First-principles data

a-Ga-Zn-O (cation ratio Ga:Zn = 2:1), Ga atom (bonded to 4 O at 1.82 to 1.86 Å) (the 2nd highest in coupling of 4 such), pristine, quenched model 8 | r2SCAN meta-GGA (remark: such values missed their lab check; a learned potential made the glass) | ⁷¹Ga quadrupolar coupling constant C_Q: 12.5 MHz | quadrupolar asymmetry: 0.56
a-Ga-Zn-O (cation ratio Ga:Zn = 5:1), Ga atom (bonded to 4 O; 2.31 Å from the defect) at an O vacancy (charge +2; the missing O was bonded to 3 Ga; nearest metals Ga at 1.9 Å, Ga at 2.2 Å, Ga at 2.3 Å, Ga at 3.0 Å and Ga at 3.5 Å) | r2SCAN meta-GGA (remark: such values missed their lab check; a learned potential made the glass) | ⁷¹Ga quadrupolar coupling constant C_Q: 10.3 MHz | quadrupolar asymmetry: 0.72
amorphous Ga2O3, Ga atom (bonded to 5 O; 2.94 Å from the defect) at interstitial H (charge -1; as a hydroxyl; nearest metals Ga at 2.4 Å, Ga at 2.6 Å, Ga at 2.8 Å, Ga at 2.8 Å and Ga at 2.9 Å) | r2SCAN meta-GGA (remark: such values missed their lab check; a learned potential made the glass; metals trap two of the electrons) | ⁷¹Ga quadrupolar coupling constant C_Q: 19.8 MHz | quadrupolar asymmetry: 0.23
a-In-Ga-O (cation ratio In:Ga = 1:2), Ga atom (neighbours O at 1.93, 1.96, 2.04 and 2.08 Å; H at 1.57 Å; nearest metal Ga at 2.98 Å; 1.57 Å from the defect) at an O vacancy holding two H (charge +2; as one H on metal and a hydroxyl; the missing O was bonded to 3 Ga; nearest metals Ga at 1.8 Å, Ga at 2.3 Å, Ga at 2.7 Å, Ga at 3.0 Å and Ga at 3.0 Å) | HSE06 on r2SCAN geometries (remark: such values missed their lab check; a learned potential made the glass) | ⁷¹Ga quadrupolar coupling constant C_Q: -28.6 MHz | quadrupolar asymmetry: 0.44
a-Ga-Zn-O (cation ratio Ga:Zn = 1:1), Ga atom (bonded to 4 O; 3.83 Å from the defect) at an O vacancy holding two H (charge +2; as one H on metal and a hydroxyl; the missing O was bonded to 1 Ga and 2 Zn; nearest metals Ga at 1.7 Å, Zn at 2.1 Å, Zn at 2.1 Å, Zn at 2.9 Å and Zn at 3.8 Å) | r2SCAN meta-GGA (remark: such values missed their lab check; a learned potential made the glass) | ⁷¹Ga quadrupolar coupling constant C_Q: -13.8 MHz | quadrupolar asymmetry: 0.53
amorphous In-Ga-Zn oxide (In:Ga:Zn = 1:4:1), Ga atom (bonded to 5 O; 3.61 Å from the defect) at an O vacancy with one H 2.6 Å away (charge -1; as H on metal; the missing O was bonded to 1 In and 2 Ga; the metals nearest to the vacant site are Ga at 1.4 Å, In at 1.9 Å, Ga at 2.1 Å, Zn at 3.1 Å and Ga at 3.4 Å) | LAK on r2SCAN geometries (remark: such values missed their lab check; a learned potential made the glass; metals trap two of the electrons, and in HSE06 such forms are almost never as stable as charge +1) | ⁷¹Ga quadrupolar coupling constant C_Q: 25.6 MHz